Task: estimate the TM result for trigonal Ta₄W₅ (#164).
Answer: electronic density of states near the Fermi level (within about 0.2 eV) 0.669 states/eV per atom

Task: estimate the LDA (VWN) result for tetragonal Nb₃Te₂ (#139) (+2% biaxial strain in the (001) plane).
Answer: electronic density of states near the Fermi level (within about 0.2 eV) 0.560 states/eV per atom

Task: estimate the PBEsol result for tetragonal YPt₃P (#99) (-3% biaxial strain in the (001) plane).
Answer: electronic density of states near the Fermi level (within about 0.2 eV) 0.379 states/eV per atom, E_strained − E_unstrained 31.68 meV atom⁻¹ and mean biaxial stress (tension positive) -10.68 GPa

Task: estimate the HSE12s result for trigonal Zr₃S₄Te₂ (#156).
Answer: electronic density of states near the Fermi level (within about 0.2 eV) 0.134 states/eV per atom

Q: What does r²SCAN+D3(BJ) give for Hf3Se2Te4 (P-3m1)?
A: The electronic density of states near the Fermi level (within about 0.2 eV) is 0.213 states/eV per atom, the Voigt–Reuss–Hill shear modulus is 20.72 GPa, the E_Hill is 49.89 GPa, the elastic stiffness c11 is 87.65 GPa, the elastic stiffness c12 is 14.76 GPa and the elastic stiffness c13 is 9.11 GPa.

Task: estimate the HSE06 result for orthorhombic HfTi₃CN₂ (#44).
Answer: electronic density of states near the Fermi level (within about 0.2 eV) 0.455 states/eV per atom

Task: estimate the HSE12 result for cubic NbRu₂ (#227).
Answer: electronic density of states near the Fermi level (within about 0.2 eV) 0.911 states/eV per atom, Voigt–Reuss–Hill shear modulus 104.6 GPa, E_Hill 281.2 GPa, elastic stiffness c11 412.3 GPa, elastic stiffness c12 243.0 GPa and elastic stiffness c44 120.6 GPa

Task: estimate the r²SCAN+SOC result for trigonal Ti₃MoAl₂ (#164).
Answer: electronic density of states near the Fermi level (within about 0.2 eV) 0.396 states/eV per atom

Q: What does PBEsol give for tetragonal Fe₂PtPd (#123) (+2.4% biaxial strain in the (001) plane, other dimensions held)?
A: The electronic density of states near the Fermi level (within about 0.2 eV) is 0.722 states/eV per atom, the mean Fermi velocity ⟨v_F⟩ is 4.222 10⁵ m/s, the spin polarisation near the Fermi level is -51.82 %, the max. atomic spin moment m_s is 3.024 Bohr magnetons, the E_strained − E_unstrained is 20.50 meV atom⁻¹ and the mean biaxial stress (tension positive) is 9.608 GPa.

Task: estimate the HSE06 result for rhombohedral BaRh₂Zn (#166).
Answer: electronic density of states near the Fermi level (within about 0.2 eV) 0.321 states/eV per atom and mean Fermi velocity ⟨v_F⟩ 5.034 10⁵ m/s

Q: What does r²SCAN-L give for tetragonal Sc₂RhPd (#123)?
A: The electronic density of states near the Fermi level (within about 0.2 eV) is 0.561 states/eV per atom and the mean Fermi velocity ⟨v_F⟩ is 5.031 10⁵ m/s.

Q: What does HSE12s give for BaAu2Zn2 (I4/mmm)?
A: The electronic density of states near the Fermi level (within about 0.2 eV) is 0.414 states/eV per atom.

Q: What does LDA+SOC give for tetragonal BaCaAlAu₂ (#119) (on the lattice of BaCaMgAu2)?
A: The electronic density of states near the Fermi level (within about 0.2 eV) is 0.639 states/eV per atom.

Task: estimate the MS2 result for trigonal ZrV₃In₂C₂ (#156).
Answer: electronic density of states near the Fermi level (within about 0.2 eV) 0.650 states/eV per atom

Task: estimate the SG4 result for tetragonal NbW₄ (#87).
Answer: electronic density of states near the Fermi level (within about 0.2 eV) 0.387 states/eV per atom

Q: What does LAK give for ScTiN2 (R-3m)?
A: The electronic density of states near the Fermi level (within about 0.2 eV) is 0.315 states/eV per atom and the mean Fermi velocity ⟨v_F⟩ is 5.909 10⁵ m/s.